Simulation summary

YScN2(001) surface (#141), 7.0 Å thick; HISS; ionisation energy 4.05 eV
InGaNAs (Pmc21), (110) surface, 13.2 Å film; N12; ionisation energy 4.79 eV
Ga3Al2NP4(010) surface (#8), 7.5 Å thick; GGA-PBEsol; ionisation energy 5.58 eV
BiF2Cl, film, in (001) orientation,, film thickness ~14 Å, plane indexed on the ordered lattice, H replacing the outermost F atoms; HSE; ionisation energy 6.30 eV
Ga3AlP2Sb2 (R3m), (11-20) surface, 8.2 Å film; BEEF-vdW; ionisation energy 5.19 eV
InGa2P3 (C2), (100) surface, 17.7 Å film; r²SCAN+D3(BJ)-ATM+SOC; ionisation energy 5.40 eV
ZnWO4, (001) film, about 8 Å thick ({101} on the underlying tetragonal axes); HSE12; ionisation energy 8.53 eV
matlockite-type BaFCl(100) surface (#129), 6.5 Å thick; GGA-PBEsol; ionisation energy 5.83 eV
CsRbLa2O4(11-20) surface (#187), 5.6 Å thick; GGA-PBEsol; ionisation energy 2.44 eV
LaAl3O6 (C2/c), (001) surface, 5.4 Å film; HISS; ionisation energy 6.90 eV
Ge2STe(100) surface (#11), 17.3 Å thick; TASK; ionisation energy 4.43 eV
MgCdHgTe3(010) surface (#8), 9.2 Å thick; SCAN+rVV10; ionisation energy 5.54 eV
Zr4SnSe10, nanosheet; HSE12; ionisation energy 6.55 eV
Cs2SnCl6 (P-3m1), (10-10) surface, 6.2 Å film; r²SCAN+SOC; ionisation energy 6.50 eV
H2P2ZrO6, nanosheet; HISS; ionisation energy 8.39 eV
Rb2AgTaS4(010) surface (#70), 16.9 Å thick; r²SCAN; ionisation energy 5.03 eV
AlSCl (#156), nanosheet, 2-layer slab; r²SCAN+D3(BJ) (remark: doubtful); ionisation energy 8.17 eV
ZnSiSb2 (I-42d), (110) surface, 8.5 Å film; optB88-vdW; ionisation energy 4.72 eV
Ba2Si (dibarium silicide) (#62), (010) slab, 13.2 Å thick; r²SCAN; ionisation energy 2.29 eV
V2Sn3S10 (C2/m), sheet, 2 layers; HSE06+D3(BJ) (remark: doubtful: the cells may be in different spin or electronic states, so their differences needn't come from the stated change); ionisation energy 6.67 eV
InAl4P3Sb2(11-20) surface (#160), 8.2 Å thick; r²SCAN; ionisation energy 5.33 eV
ZrSnS4 (C2/m), sheet, 1 layer; HISS; ionisation energy 7.68 eV
RbO4Br(100) surface (#62), 4.7 Å thick; MGGAC; ionisation energy 8.18 eV
BiIn2SbTe6 (#6), nanosheet, layer count 1; rev-vdW-DF2 (remark: doubtful); ionisation energy 5.19 eV
ScCuOS(11-20) surface (#166), 7.2 Å thick; LDA; ionisation energy 5.18 eV
CaLaAsSe(11-20) surface (#160), 10.7 Å thick; HSE; ionisation energy 4.06 eV
MgS (P63mc), (10-10) surface, 3.5 Å film; LDA; ionisation energy 4.78 eV
GaTaO4 (gallium tantalate) (#109), (110) slab, 11.6 Å thick; GGA-PBEsol; ionisation energy 8.06 eV
BaS3 (barium trisulfide) (#41), (100) slab, 10.3 Å thick; HSE; ionisation energy 4.88 eV
InGa4As3Sb2(11-20) surface (#160), 6.3 Å thick; SG4; ionisation energy 4.75 eV
In8TeS2Se5, neutral Se-on-S antisite (site 2 of 2) in a sheet, 32-atom cell; HISS (remark: doubtful); ionisation energy 6.60 eV
In2Ga3P4As(010) surface (#8), 6.0 Å thick; HSE; ionisation energy 5.64 eV